WVP2 [P-3m1] was studied in r²SCAN, where its N(E_F) equals 0.47 per eV per atom.